Simulation summary

1. RhRu2Al3 (P-3m1): RPBE heat of formation -0.80 eV per atom